DFT results

## initially bare Cu(111), after adsorbing 9.1 H per nm², 0.66 nm² cell
r²SCAN+rVV10 results
mean Bader charge before the modification (surface Cu bonded to 2 H of the added atoms): -0.03 e
mean Bader charge after the modification (surface Cu bonded to 2 H of the added atoms): 0.19 e
mean length of the intact back bonds to Cu before the modification (surface Cu bonded to 2 H of the added atoms): 2.513 Å
mean length of the intact back bonds to Cu after the modification (surface Cu bonded to 2 H of the added atoms): 2.533 Å

## step Ti(CH3)Br3* + H* → TiBr3* + CH4* on the Al-terminated γ-TiAl(110) surface
RPBE//rev-vdW-DF2 results
remark: this method puts whole depositions too far uphill; may include the slab's own magnetism
reaction energy (each species adsorbed separately): -0.30 eV

## Si(100)(2×1)-H, one H atop each dimer atom, etch step (*Si)2(*SiH)SiF + HCl(g) → (*Si)2SiClF + *SiH2 (HCl breaking the Si-Si dimer bond), 1.18 nm² cell
RPBE//r²SCAN+rVV10 results
remark: r2SCAN+rVV10 missed its lab check on barriers
activation barrier (from the adsorbed state): 1.52 eV
transition-state energy (relative to the separated reactants): 1.55 eV
reverse barrier: 2.00 eV
overall barrier (largest rise from any state to a later one): 1.55 eV

## D022 Al3Nb in I4/mmm, D022 structure
PBEsol results
remark: not checked against measurements
squared Drude plasma energy (along a): 2.68 eV²
squared Drude plasma energy (along c): 3.24 eV²

## gaseous WO2Me, name: methyldioxotungsten
ωB97M-V//ωB97X-D3(BJ) results
change in the cation's energy on relaxing from the neutral's geometry: -0.50 eV
change in the anion's energy on relaxing from the neutral's geometry: -0.22 eV

## Si2N2O in Cmc2_1, Si-site Fe, charge -1, spin 5/2, about C1 symmetry, nucleus: Si with 1 O at 1.63 Å and 3 N at 1.67 to 1.74 Å, 2.98 Å from the atom with the most spin, mean of 2 alike
DD-PBE0 on HSE06 geometries results
net spin on the atom (in its Voronoi cell): 0.013 electrons

## MoSi2 in I4/mmm, C11b structure, in shear on (001) along [110], other stresses relaxed
RPBE results
true shear stress (at 1.4% shear strain): 2.67 GPa
true shear stress (at 3.5% shear strain): 6.65 GPa
true shear stress (at 7% shear strain): 13.0 GPa
true shear stress (at 10.5% shear strain): 18.7 GPa
true shear stress (at 14% shear strain): 23.9 GPa
true shear stress (at 17.5% shear strain): 28.2 GPa

## amorphous In-Ga-O with In:Ga = 1:5, Ga atom (bonded to 6 O; 3.60 Å from the defect) at interstitial H (charge -1; as H on metal; nearest metals Ga at 1.7 Å, In at 2.0 Å, Ga at 3.1 Å, Ga at 3.2 Å and Ga at 3.2 Å)
HSE06 on r²SCAN geometries results
remark: such values missed their lab check; a learned potential made the glass; usually not the lowest form at this charge; includes a lasting rearrangement of the glass
quadrupole coupling C_Q of ⁷¹Ga: 11.6 MHz

## gas-phase dissociative ionization e⁻ + P(tBu)Cl2 → PCl2⁺ + tBu + 2 e⁻
ωB97M-V//ωB97X-D3(BJ) results
remark: not checked against measurements
thermochemical threshold energy at 0 K: 11.28 eV

## gas-phase ion-pair formation e⁻ + SiH2(PMe3) → SiH(PMe3)⁺ + H⁻ + e⁻
PBE0-D3(BJ)//ωB97X-D3(BJ) results
remark: not checked against measurements
thermochemical threshold energy at 0 K: 8.84 eV

## Ru2Si in Pnma, r2SCAN structure, axes b < a < c
r2SCAN results
ballistic conductance per area (across the (001) plane): 0.544 ×10¹⁵ S/m²
ballistic conductance per area (across the (100) plane): 0.501 ×10¹⁵ S/m²
ballistic conductance per area (across the (010) plane): 0.754 ×10¹⁵ S/m²
ballistic conductance per area (across the (110) plane): 0.656 ×10¹⁵ S/m²
ballistic conductance per area (across the (101) plane): 0.547 ×10¹⁵ S/m²
ballistic conductance per area (across the (011) plane): 0.698 ×10¹⁵ S/m²

## near-interface C dangling bond backed by three Si, SiO2 on the polar faces of 4H-SiC, model 4, 0.8 Å into the 4H-SiC from interface 2, the C face, (000-1), of 4H-SiC against SiO2, total charge 0, reaction: C• + H2 → C-H + H
r²SCAN+rVV10 results
remark: one path at one site in one model; the same calculation in HSE06 missed its lab check
energy of the initial state relative to the neutral dangling bond alone and H2 in the gas: 0.16 eV
energy of the transition state relative to the neutral dangling bond alone and H2 in the gas: 0.76 eV
energy of the final state relative to the neutral dangling bond alone and H2 in the gas: 0.20 eV
reaction energy from separated reactants to separated products: 0.28 eV

## gaseous AsCl2(NEtMe), name: dichloro(ethylmethylamino)arsine
CCSD(T)//ωB97X-D3(BJ) results
remark: not checked against measurements
vertical ionization energy: 9.14 eV
adiabatic electron affinity: 1.25 eV
anion vertical detachment energy: 3.07 eV

## SiO2(101) (α-cristobalite, single SiOH: 4.9 nm⁻²), Hf atom (in C12H29HfN3; bonded to 3 N, and to 2 O of the surface) of the adsorbed product of the step O-Hf(NEt2)3* + H → O-Hf(NEt2)2(NEtCHMe)* + H2 (earlier: Hf(NEt2)4 binds at O-H and loses NEt2 as HNEt2), coverage 0.61 per nm²
r²SCAN ΔSCF on r²SCAN+rVV10 geometries results
remark: not checked against measurements; the product may have lower forms; less sure for a transition metal in a compound
core-level Hf 4f7/2 binding-energy shift (relative to Hf bonded to 4 N in gaseous Hf(NEt2)4): 0.76 eV
initial-state part of the Hf 4f7/2 shift (relative to Hf bonded to 4 N in gaseous Hf(NEt2)4): 1.42 eV
final-state (screening) part of the Hf 4f7/2 shift (relative to Hf bonded to 4 N in gaseous Hf(NEt2)4): -0.66 eV

## HF attack on Si(OH)3-CH2SiH3 (a cluster representing SiC or SiCO) in water leading to Si–C cleavage, 2 further explicit waters, etchant at 1 mol/L, dissociative path
ωB97M-V/SMD//B3LYP-D4 results
remark: this method missed its lab check; the change with temperature is unreliable
Gibbs energy barrier at 80 °C (largest rise from the reactants or any minimum reached first): 169.9 kJ/mol
log10 of the Eyring rate per bond in s⁻¹ (80 °C, 1 mol/L of etchant): -12.3

## surface-fluorinated wurtzite ZnO(10-10), θ(F) = 11.9 nm⁻², ligand transfer F* + AlCl(CH3)2 → Cl* + AlF(CH3)2, which hands Cl to a top Zn atom (originally bonded to 4 F and 1 O), 1.34 nm² cell
rev-vdW-DF2//r²SCAN+rVV10 results
remark: not checked against measurements; the surface is metastable, as it has a lower form
adsorption energy before reaction (negative if bound): -1.69 eV
reaction energy (from the separated reactants to the separated products): -0.79 eV
reaction energy (from the separated reactants to the adsorbed products, before desorption): -2.19 eV
desorption energy of the gaseous product: 1.40 eV

## rutile TiO2 supercell (8 formula units) with 1 C substituting for Ti, stress-free, space group Cm, the ideal rutile cell's axes a ≤ b
r²SCAN+rVV10 results
remark: not checked against measurements; undoped rutile TiO2 comes out much too soft; includes local shifts around the defects
mean polar displacement of Ti along a: 0.033 Å
mean polar displacement of Ti along b: 0.026 Å
mean polar displacement of Ti along c: 0.000 Å

## CoSi2 in Fm-3m, freestanding 0.71 nm (100) film, 5 atomic layers, both faces Si-terminated, with 7.1 Cl atoms/nm² adsorbed in an ordered layer on the top face
r2SCAN results
relaxed interlayer spacing (layers 1 and 2 from the top): 1.267 Å
relaxed interlayer spacing (layers 2 and 3 from the top): 1.359 Å
relaxed interlayer spacing (layers 3 and 4 from the top): 1.317 Å

## 4H-SiC(0001), with one OH on each top Si atom, after replacing 6.1 OH per nm² by F, removal of one surface atom as SiF(g), 0.98 nm² cell
RPBE//r²SCAN+rVV10 results
remark: not checked against measurements; an upper bound; on the hexagonally stacked one of this polytype's two terraces; the starting surface has a lower form
removal energy (at the easiest site found, with any ligands taken from the surface): 8.36 eV

## freestanding (100)-oriented HfO2 thin film 6 cation layers thick, cut from the ferroelectric orthorhombic Pca2_1 phase, polar axis c, with 2 × (O replaced by NH) on each face per 25 Å² cell
r²SCAN+rVV10 results
remark: not checked against measurements
mean cation Bader charge in cation layer 1 (counted from the surface, mean of both faces): 2.50 e
mean cation Bader charge in cation layer 2 (counted from the surface, mean of both faces): 2.63 e
mean cation Bader charge in cation layer 3 (counted from the surface, mean of both faces): 2.66 e

## low-density a-InGaZnO4 (ρ = 5.53 g/cm³), O atom (bonded to 3 In; 3.27 Å from the defect) at interstitial H (charge -1; as H on metal; nearest metals Zn at 1.6 Å, Ga at 2.0 Å, Zn at 3.0 Å, Zn at 3.1 Å and In at 3.2 Å)
LAK on r²SCAN geometries results
remark: such values missed their lab check; a learned potential made the glass; usually not the lowest form at this charge
quadrupole coupling C_Q of ¹⁷O: 3.54 MHz

## tetragonal rutile SnO2, Sn vacancy neighboring the O vacancy, in its lowest form at each charge
HSE06 results
remark: the supercell may bias an open shell's anisotropy; not checked against measurements
transition level above the valence band top at a hydrostatic volume change of -1.5% (-1/-2): 1.923 eV
transition level above the valence band top at a hydrostatic volume change of +1.5% (-1/-2): 1.897 eV
transition level above the valence band top at -2% biaxial strain in the (001) plane (-1/-2): 1.908 eV
transition level above the valence band top at +2% biaxial strain in the (001) plane (-1/-2): 1.921 eV
transition level above the valence band top at -1% strain under uniaxial stress along [100] in the most favourable orientation (-1/-2): 1.921 eV
transition level above the valence band top at +1% strain under uniaxial stress along [100] in the most favourable orientation (-1/-2): 1.927 eV

## substitutional Zr on the Nb site at the 180° (11-20) domain wall of LiNbO3 (R3c), the Y wall, charge -1, defect at (0, 0, 0) of the non-polar parent's rhombohedral cell, one defect per 82 Å² of wall
HSE06 on r²SCAN+rVV10 geometries results
remark: not checked against measurements; uncorrected for its images' field, which can attract the wall
binding energy to the wall (positive if they attract): 0.080 eV
size of its energy difference between the two domains: 0.002 eV

## gas-phase dissociative electron attachment e⁻ + SiH(NHtBu) → SiH + NHtBu⁻
PBE0-D3(BJ)//ωB97X-D3(BJ) results
remark: not checked against measurements
thermochemical threshold energy at 0 K: 3.61 eV